DFT results

We ran r2SCAN on a Ga atom (bonded to 4 O; to 5 O without the defect; 2.38 Å from the defect) at an O vacancy (charge 0; the missing O was bonded to 3 Ga; nearest metals Ga at 1.6 Å, Ga at 1.8 Å, Ga at 2.4 Å, Zn at 2.7 Å and Ga at 3.5 Å) in amorphous mixed oxide of indium, gallium and zinc in the atomic proportions 1:2:1 (remark: not checked against measurements; a learned potential made the glass; with the core hole its sign may differ) and found that its initial-state Ga 1s binding-energy shift (relative to its element's mean in the defect-free film) is -0.04 eV and its initial-state Ga 1s binding-energy shift (relative to the same atom without the defect) is 0.16 eV.
We ran r2SCAN on a Ga atom (with a share of the trapped electrons; neighbours O at 1.94, 1.94 and 1.96 Å; nearest metal Zn at 2.44 Å; 1.39 Å from the defect) at an O vacancy (charge 0; the missing O was bonded to 1 Ga and 2 Zn; nearest metals Ga at 1.4 Å, Zn at 1.8 Å, Zn at 1.9 Å, Ga at 2.9 Å and Ga at 3.0 Å) in amorphous phase of InGaZnO₄ (3 K/ps quench) (remark: not checked against measurements; a learned potential made the glass; with the core hole its sign may differ) and found that its initial-state Ga 1s binding-energy shift (relative to its element's mean in the defect-free film) is -0.02 eV and its initial-state Ga 1s binding-energy shift (relative to the same atom without the defect) is 0.19 eV.
We ran r2SCAN on a Ga atom (bonded to 5 O; 3.25 Å from the defect) at interstitial H (charge -1; as a hydroxyl; nearest metals In at 2.6 Å, In at 2.7 Å, In at 2.8 Å, In at 2.9 Å and In at 3.1 Å) in amorphous In-Ga oxide (In:Ga = 3:1) (remark: not checked against measurements; a learned potential made the glass; it may ionize in a larger cell; metals trap two of the electrons, and in HSE06 such forms are almost never as stable as charge +1; without the cell's charged background, about 0.2 eV higher per unit of positive charge; with the core hole its sign may differ) and found that its initial-state Ga 1s binding-energy shift (relative to its element's mean in the defect-free film) is 0.02 eV and its initial-state Ga 1s binding-energy shift (relative to the same atom without the defect) is -0.01 eV.
When a Ga atom (with a share of the trapped electrons; neighbours O at 1.91, 1.92 and 1.94 Å; nearest metal Ga at 2.40 Å; 2.02 Å from the defect) at an O vacancy holding one H (charge -1; as H on metal; the missing O was bonded to 2 Ga and 1 Zn; nearest metals Ga at 1.3 Å, Ga at 2.0 Å, Zn at 2.1 Å, Ga at 3.1 Å and Ga at 3.3 Å) in amorphous ternary oxide containing gallium and zinc in a mole ratio of 2 to 1 is calculated with r2SCAN (remark: not checked against measurements; a learned potential made the glass; metals trap two of the electrons, and in HSE06 such forms are almost never as stable as charge +1; without the cell's charged background, about 0.2 eV higher per unit of positive charge; with the core hole its sign may differ), the initial-state Ga 1s binding-energy shift (relative to its element's mean in the defect-free film) is 0.25 eV and the initial-state Ga 1s binding-energy shift (relative to the same atom without the defect) is 0.12 eV.
We ran r2SCAN on a Ga atom (neighbours O at 1.92, 1.97, 1.97, 2.00, 2.01 and 2.12 Å; nearest metal Ga at 2.89 Å; 3.63 Å from the defect) at interstitial H (charge +1; as a hydroxyl; nearest metals Ga at 2.4 Å, Ga at 2.5 Å, Ga at 2.8 Å, Ga at 3.3 Å and Ga at 3.3 Å) in Ga₂O₃ in the amorphous phase (remark: not checked against measurements; a learned potential made the glass; includes a lasting rearrangement of the glass; without the cell's charged background, about 0.2 eV higher per unit of positive charge; with the core hole its sign may differ) and found that its initial-state Ga 1s binding-energy shift (relative to its element's mean in the defect-free film) is -0.43 eV and its initial-state Ga 1s binding-energy shift (relative to the same atom without the defect) is -0.45 eV.
We ran r2SCAN on a Ga atom (bonded to 5 O; to 6 O without the defect; 3.82 Å from the defect) at an O vacancy (charge +2; the missing O was bonded to 1 In and 2 Ga; nearest metals In at 1.9 Å, Ga at 2.0 Å, Ga at 2.1 Å, In at 3.3 Å and In at 3.4 Å) in amorphous ternary oxide containing indium and gallium in a mole ratio of 1 to 2 (remark: not checked against measurements; a learned potential made the glass; includes a lasting rearrangement of the glass; without the cell's charged background, about 0.2 eV higher per unit of positive charge; with the core hole its sign may differ) and found that its initial-state Ga 1s binding-energy shift (relative to its element's mean in the defect-free film) is 0.58 eV and its initial-state Ga 1s binding-energy shift (relative to the same atom without the defect) is 0.52 eV.
We ran r2SCAN on a Ga atom (bonded to 5 O; to 4 O without the defect; 3.01 Å from the defect) at an O vacancy holding two H (charge +2; as one H on metal and a hydroxyl; the missing O was bonded to 3 In and 1 Ga; nearest metals Ga at 1.7 Å, In at 2.3 Å, In at 2.6 Å, In at 2.9 Å and In at 3.3 Å) in amorphous mixed oxide of indium, gallium and zinc in the atomic proportions 3:1:1 (remark: not checked against measurements; a learned potential made the glass; without the cell's charged background, about 0.2 eV higher per unit of positive charge; with the core hole its sign may differ) and found that its initial-state Ga 1s binding-energy shift (relative to its element's mean in the defect-free film) is 0.38 eV and its initial-state Ga 1s binding-energy shift (relative to the same atom without the defect) is 0.05 eV.
When a Ga atom (bonded to 4 O; 3.99 Å from the defect) at an O vacancy (charge +2; the missing O was bonded to 2 In, 1 Ga and 1 Zn; nearest metals Ga at 1.7 Å, Zn at 2.1 Å, In at 2.4 Å, In at 2.5 Å and In at 3.5 Å) in amorphous mixed oxide of indium, gallium and zinc in the atomic proportions 2:3:1 is calculated with r2SCAN (remark: not checked against measurements; a learned potential made the glass; includes a lasting rearrangement of the glass; without the cell's charged background, about 0.2 eV higher per unit of positive charge; with the core hole its sign may differ), the initial-state Ga 1s binding-energy shift (relative to its element's mean in the defect-free film) is 0.28 eV and the initial-state Ga 1s binding-energy shift (relative to the same atom without the defect) is 0.17 eV.
We ran r2SCAN on a Ga atom (bonded to 5 O; 3.84 Å from the defect) at interstitial H (charge -1; as a hydroxyl; nearest metals Zn at 2.2 Å, Ga at 2.3 Å, Zn at 2.5 Å, Zn at 2.6 Å and Zn at 2.7 Å) in amorphous ternary oxide containing gallium and zinc in a mole ratio of 1 to 5 (remark: not checked against measurements; a learned potential made the glass; metals trap two of the electrons, and in HSE06 such forms are almost never as stable as charge +1; includes a lasting rearrangement of the glass; without the cell's charged background, about 0.2 eV higher per unit of positive charge; with the core hole its sign may differ) and found that its initial-state Ga 1s binding-energy shift (relative to its element's mean in the defect-free film) is -0.19 eV and its initial-state Ga 1s binding-energy shift (relative to the same atom without the defect) is -0.07 eV.
When a Ga atom (bonded to 4 O; 3.38 Å from the defect) at an O vacancy (charge +2; the missing O was bonded to 2 Ga and 1 Zn; nearest metals Ga at 1.9 Å, Ga at 2.0 Å, Zn at 2.2 Å, Zn at 3.1 Å and Ga at 3.2 Å) in amorphous ternary oxide containing gallium and zinc in a mole ratio of 1 to 1 is calculated with r2SCAN (remark: not checked against measurements; a learned potential made the glass; without the cell's charged background, about 0.2 eV higher per unit of positive charge; with the core hole its sign may differ), the initial-state Ga 1s binding-energy shift (relative to its element's mean in the defect-free film) is -0.07 eV and the initial-state Ga 1s binding-energy shift (relative to the same atom without the defect) is 0.04 eV.
When a Ga atom (bonded to 4 O; 3.29 Å from the defect) at interstitial H (charge -1; as a hydroxyl; nearest metals Ga at 2.5 Å, In at 2.8 Å, Zn at 2.8 Å, Zn at 3.2 Å and Ga at 3.3 Å) in amorphous mixed oxide of indium, gallium and zinc in the atomic proportions 3:1:2 is calculated with r2SCAN (remark: not checked against measurements; a learned potential made the glass; it may ionize in a larger cell; metals trap two of the electrons, and in HSE06 such forms are almost never as stable as charge +1; without the cell's charged background, about 0.2 eV higher per unit of positive charge; with the core hole its sign may differ), the initial-state Ga 1s binding-energy shift (relative to its element's mean in the defect-free film) is -0.02 eV and the initial-state Ga 1s binding-energy shift (relative to the same atom without the defect) is 0.04 eV.
We ran r2SCAN on a Ga atom (bonded to 4 O; 2.63 Å from the defect) at an O vacancy (charge +2; the missing O was bonded to 1 In, 1 Ga and 2 Zn; nearest metals Zn at 2.4 Å, Zn at 2.4 Å, Ga at 2.6 Å, Zn at 3.3 Å and Ga at 3.4 Å) in amorphous mixed oxide of indium, gallium and zinc in the atomic proportions 1:1:2 (remark: not checked against measurements; a learned potential made the glass; includes a lasting rearrangement of the glass; without the cell's charged background, about 0.2 eV higher per unit of positive charge; with the core hole its sign may differ) and found that its initial-state Ga 1s binding-energy shift (relative to its element's mean in the defect-free film) is 0.04 eV and its initial-state Ga 1s binding-energy shift (relative to the same atom without the defect) is -0.33 eV.
We ran r2SCAN on a Ga atom (bonded to 4 O; 3.47 Å from the defect) at an O vacancy holding two H (charge 0; as two H on metals; the missing O was bonded to 2 In, 1 Ga and 1 Zn; nearest metals In at 1.6 Å, Ga at 1.8 Å, Zn at 2.7 Å, In at 3.3 Å and Ga at 3.8 Å) in amorphous mixed oxide of indium, gallium and zinc in the atomic proportions 1:3:2 (remark: not checked against measurements; a learned potential made the glass; the structure isn't a minimum in HSE06; includes a lasting rearrangement of the glass; with the core hole its sign may differ) and found that its initial-state Ga 1s binding-energy shift (relative to its element's mean in the defect-free film) is 0.00 eV and its initial-state Ga 1s binding-energy shift (relative to the same atom without the defect) is -0.17 eV.
We ran r2SCAN on a Ga atom (bonded to 5 O; 3.75 Å from the defect) at interstitial H (charge -1; as a hydroxyl; nearest metals In at 2.5 Å, Zn at 2.5 Å, In at 2.9 Å, Zn at 3.0 Å and In at 3.2 Å) in amorphous mixed oxide of indium, gallium and zinc in the atomic proportions 2:2:1 (remark: not checked against measurements; a learned potential made the glass; metals trap two of the electrons, and in HSE06 such forms are almost never as stable as charge +1; includes a lasting rearrangement of the glass; without the cell's charged background, about 0.2 eV higher per unit of positive charge; with the core hole its sign may differ) and found that its initial-state Ga 1s binding-energy shift (relative to its element's mean in the defect-free film) is -0.31 eV and its initial-state Ga 1s binding-energy shift (relative to the same atom without the defect) is -0.10 eV.
When a Ga atom (bonded to 5 O; 3.44 Å from the defect) at interstitial H (charge +1; as a hydroxyl; nearest metals In at 2.7 Å, In at 2.8 Å, In at 2.9 Å, In at 3.0 Å and In at 3.1 Å) in amorphous In-Ga-Zn oxide (In:Ga:Zn = 4:1:1) is calculated with r2SCAN (remark: not checked against measurements; a learned potential made the glass; includes a lasting rearrangement of the glass; without the cell's charged background, about 0.2 eV higher per unit of positive charge; with the core hole its sign may differ), the initial-state Ga 1s binding-energy shift (relative to its element's mean in the defect-free film) is 0.18 eV and the initial-state Ga 1s binding-energy shift (relative to the same atom without the defect) is 0.07 eV.
We ran r2SCAN on a Ga atom (bonded to 4 O; 3.77 Å from the defect) at an O vacancy (charge +2; the missing O was bonded to 3 Ga; nearest metals Ga at 2.0 Å, Ga at 2.1 Å, Ga at 2.5 Å, In at 3.0 Å and Ga at 3.3 Å) in amorphous ternary oxide containing indium and gallium in a mole ratio of 1 to 5 (remark: not checked against measurements; a learned potential made the glass; without the cell's charged background, about 0.2 eV higher per unit of positive charge; with the core hole its sign may differ) and found that its initial-state Ga 1s binding-energy shift (relative to its element's mean in the defect-free film) is 0.05 eV and its initial-state Ga 1s binding-energy shift (relative to the same atom without the defect) is 0.15 eV.